DFT results

With r²SCAN, we obtain for delafossite AgInO2 (R-3m) a density of 7.17 g/cm3, a decomposition energy ΔE$_d$ (compound minus competing phases) of -31 meV atom⁻¹ and a cohesive energy of 3.98 eV atom⁻¹.
Calculations on CuNiTe$_2$O$_6$ (P2$_1$/c) with r2SCAN+U yield a density of 6.58 g/cm3.
Calculations on Ni$_4$TiP$_2$ (P4$_2$/mnm) with r²SCAN yield a density of 7.09 g/cm3, a decomposition energy ΔE$_d$ (compound minus competing phases) of 15 meV atom⁻¹, a cohesive energy of 5.02 eV atom⁻¹ and an electronic density of states at the Fermi level N(E$_F$) of 0.73 per eV per atom.
With r2SCAN+rVV10, we obtain for AlEu$_2$S$_3$Br (P2$_1$) a density of 4.80 g/cm3, a decomposition energy ΔE$_d$ (compound minus competing phases) of 105 meV atom⁻¹ and a cohesive energy of 4.69 eV atom⁻¹.
Calculations on CrMnLaSr$_3$O$_8$ (Amm2) with r2SCAN+U yield a density of 5.79 g/cm3 and a decomposition energy ΔE$_d$ (compound minus competing phases) of -14 meV atom⁻¹.
With GGA-PBE, we obtain for scheelite ReKO$_4$ a density of 4.36 g/cm3, a decomposition energy ΔE$_d$ (compound minus competing phases) of -212 meV atom⁻¹ and a cohesive energy of 5.48 eV atom⁻¹. When ReKO4 (I41/a) is measured, the density is 4.68 g/cm³ (tetragonal).
Calculations on KNb2MoF6 (R-3m) with r2SCAN+U yield a density of 4.53 g/cm3, a decomposition energy ΔE$_d$ (compound minus competing phases) of 624 meV atom⁻¹ and an electronic density of states at the Fermi level N(E$_F$) of 0.33 per eV per atom.
Calculations on Sn$_4$ReLi (I4/mcm) with r²SCAN yield a density of 8.69 g/cm3, a decomposition energy ΔE$_d$ (compound minus competing phases) of 129 meV atom⁻¹, a cohesive energy of 3.67 eV atom⁻¹ and an electronic density of states at the Fermi level N(E$_F$) of 0.62 per eV per atom.
With r²SCAN, we obtain for Fe$_2$Ni$_3$Na$_2$O$_{10}$ (C2) a density of 4.15 g/cm3, a decomposition energy ΔE$_d$ (compound minus competing phases) of 35 meV atom⁻¹ and a cohesive energy of 4.51 eV atom⁻¹.
With r²SCAN, we obtain for CrBeSr$_2$N$_4$ (Cmc2$_1$) a density of 4.54 g/cm3, a decomposition energy ΔE$_d$ (compound minus competing phases) of 3 meV atom⁻¹ and a cohesive energy of 4.83 eV atom⁻¹.
With r2SCAN+U, we obtain for Mn$_2$CoO$_4$ (I4$_1$/amd) a density of 5.07 g/cm3 and a decomposition energy ΔE$_d$ (compound minus competing phases) of -29 meV atom⁻¹.
Calculations on Na2MgSn (P63/mmc) with r²SCAN yield a density of 2.85 g/cm3, a decomposition energy ΔE$_d$ (compound minus competing phases) of -58 meV atom⁻¹ and a cohesive energy of 2.07 eV atom⁻¹.
With r²SCAN, we obtain for SnSe (Immm) a density of 5.96 g/cm3, a decomposition energy ΔE$_d$ (compound minus competing phases) of 162 meV atom⁻¹, a cohesive energy of 3.19 eV atom⁻¹ and an electronic density of states at the Fermi level N(E$_F$) of 0.13 per eV per atom. As measured, SnSe (Pnma) has a cohesive energy of 619 kJ/mol (heats of formation). As measured, SnSe (orthorhombic, Pnma) has a density of 6.174 g/cm³.
With r²SCAN, we obtain for Al$_5$Fe$_4$Nb (C2/m) a density of 5.95 g/cm3, a decomposition energy ΔE$_d$ (compound minus competing phases) of 117 meV atom⁻¹ and a cohesive energy of 4.52 eV atom⁻¹.
With r²SCAN, we obtain for Mn3IrN (P63/mmc) a density of 10.23 g/cm3, a decomposition energy ΔE$_d$ (compound minus competing phases) of 177 meV atom⁻¹, a cohesive energy of 4.65 eV atom⁻¹ and an electronic density of states at the Fermi level N(E$_F$) of 0.56 per eV per atom.
Calculations on C$_5$H$_3$NCl$_4$ (Cm) with r2SCAN+D4 yield a density of 1.68 g/cm3 and a decomposition energy ΔE$_d$ (compound minus competing phases) of 262 meV atom⁻¹.
With r²SCAN, we obtain for MnSrSbAs (I4/mmm) a density of 5.48 g/cm3, a cohesive energy of 3.49 eV atom⁻¹ and an electronic density of states at the Fermi level N(E$_F$) of 0.123 per eV per atom.
Calculations on TlZn$_4$As$_3$ (Amm2) with r2SCAN+rVV10 yield a density of 6.58 g/cm3, a decomposition energy ΔE$_d$ (compound minus competing phases) of 27 meV atom⁻¹ and a cohesive energy of 2.43 eV atom⁻¹.
Calculations on MnRaSbAs (P4/nmm) with r²SCAN yield a density of 6.73 g/cm3, a decomposition energy ΔE$_d$ (compound minus competing phases) of 32 meV atom⁻¹, a cohesive energy of 3.39 eV atom⁻¹ and an electronic density of states at the Fermi level N(E$_F$) of 0.08 per eV per atom.
With r2SCAN+rVV10, we obtain for Sr2OI2 (Ibam) a density of 4.73 g/cm3, a decomposition energy ΔE$_d$ (compound minus competing phases) of -9 meV atom⁻¹ and a cohesive energy of 4.35 eV atom⁻¹.
Calculations on WLi$_2$O$_4$-IV with r²SCAN yield a density of 6.04 g/cm3, a decomposition energy ΔE$_d$ (compound minus competing phases) of 7 meV atom⁻¹ and a cohesive energy of 5.63 eV atom⁻¹.
With r²SCAN, we obtain for orthorhombic PtSi (Pnma) a density of 12.29 g/cm3, a decomposition energy ΔE$_d$ (compound minus competing phases) of -32 meV atom⁻¹, a cohesive energy of 5.86 eV atom⁻¹ and an electronic density of states at the Fermi level N(E$_F$) of 0.22 per eV per atom. In the lab, it shows a density of 12.4 g/cm³ (orthorhombic, 298 K).
Calculations on Mn3O2(SO4)2 (P21/c) with r²SCAN yield a density of 3.58 g/cm3, a decomposition energy ΔE$_d$ (compound minus competing phases) of 62 meV atom⁻¹ and a cohesive energy of 4.65 eV atom⁻¹.
Calculations on VMnO$_3$-I with r²SCAN yield a density of 4.91 g/cm3.
Calculations on Ni2In-type MnCoSi (P63/mmc) with r²SCAN yield a density of 6.77 g/cm3, a decomposition energy ΔE$_d$ (compound minus competing phases) of 90 meV atom⁻¹, a cohesive energy of 4.58 eV atom⁻¹ and an electronic density of states at the Fermi level N(E$_F$) of 0.41 per eV per atom.
Calculations on Sr$_2$Li$_2$Te$_3$ (R$\bar{3}$m) with GGA-PBE yield a density of 4.29 g/cm3, a decomposition energy ΔE$_d$ (compound minus competing phases) of 2 meV atom⁻¹ and a cohesive energy of 3.40 eV atom⁻¹.
With r²SCAN, we obtain for Cr$_4$Fe$_9$Mg$_3$O$_{24}$ (R3) a density of 4.92 g/cm3, a decomposition energy ΔE$_d$ (compound minus competing phases) of 58 meV atom⁻¹, a cohesive energy of 5.23 eV atom⁻¹ and an electronic density of states at the Fermi level N(E$_F$) of 0.23 per eV per atom.
With r²SCAN, we obtain for La$_9$P (P$\bar{3}$1m) (non-spin-polarized) a density of 5.82 g/cm3, a cohesive energy of 4.12 eV atom⁻¹ and an electronic density of states at the Fermi level N(E$_F$) of 1.677 per eV per atom.
With r²SCAN, we obtain for Hf$_2$LaKO$_6$ (R32) a density of 7.65 g/cm3, a decomposition energy ΔE$_d$ (compound minus competing phases) of 4 meV atom⁻¹ and a cohesive energy of 6.97 eV atom⁻¹.
With r2SCAN+rVV10, we obtain for Cs2LiScCl6 (Fm-3m) a density of 3.35 g/cm3, a decomposition energy ΔE$_d$ (compound minus competing phases) of -21 meV atom⁻¹ and a cohesive energy of 3.99 eV atom⁻¹.
Calculations on Hg$_6$Ge$_3$Se$_{11}$ (P1) with r²SCAN yield a density of 6.64 g/cm3, a decomposition energy ΔE$_d$ (compound minus competing phases) of 40 meV atom⁻¹ and a cohesive energy of 2.35 eV atom⁻¹.
With r²SCAN, we obtain for rhombohedral KIO3 (R3m) a density of 3.98 g/cm3, a decomposition energy ΔE$_d$ (compound minus competing phases) of 8 meV atom⁻¹ and a cohesive energy of 3.11 eV atom⁻¹. In the lab, KIO3 (P1) shows a density of 3930 kg/m³ (305 K).